GeSi3 (P-4m2), interstitial B, an ordered alloy, in the growth that favours it most, with chemical potentials relative to the elements of -0.06 eV for B by r²SCAN with HSE06 band edges (remark: a lower state may be missing; not checked against measurements) -> E_f(q = 0, EF = E_VBM) 4.07 eV, E_f(q = -1, EF = E_VBM) 4.79 eV, E_f(q = -2, EF = E_VBM) 6.21 eV
zinc-blende GeSi (F-43m), Al on Ge's site, in the growth that favours it most, with chemical potentials relative to the elements of 0 eV for Al and 0 eV for Ge by r²SCAN with HSE06 band edges + a hydrogenic model with r²SCAN's band mass (remark: not checked against measurements) -> E_f(q = 0, EF = E_VBM) 1.02 eV
InAl7N8 (Cm, no. 8), Ar interstitial defect (Ar_i), an ordered alloy, in the growth that favours it most, with chemical potentials relative to the elements of 0 eV for Ar by r²SCAN with HSE06 band edges (remark: a lower state may be missing; not converged with the cell's size; not checked against measurements) -> E_f(q = -1, EF = E_VBM) 14.45 eV
diamond (C), Pt interstitial defect (Pt_i), in the growth that favours it most, with chemical potentials relative to the elements of 0 eV for Pt by r²SCAN with HSE06 band edges (remark: a lower state may be missing; not converged with the cell's size; not checked against measurements) -> E_f(q = +1, EF = E_VBM) 21.18 eV, E_f(q = 0, EF = E_VBM) 23.20 eV, E_f(q = -1, EF = E_VBM) 26.51 eV, E_f(q = -2, EF = E_VBM) 31.60 eV, defect formation energy at mid-gap 23.20 eV